Calculated properties

Formula & Space group & Case & Method & Volume [Å³ per atom] \\
\hline
Sc2LaN3 & P-3m1 & - & PBE & 13.7 \\
GaIn3Cu4O8 & P2/m & +3% uniaxial strain along [100] & PET-OMAD-S (machine-learned potential) & 13.1 \\
GeSi2O6 & C2 & +1.5% biaxial strain in the (010) plane & r²SCAN & 13.3 \\
SnPdEu4 & F-43m & - & PBE+U & 33.7 \\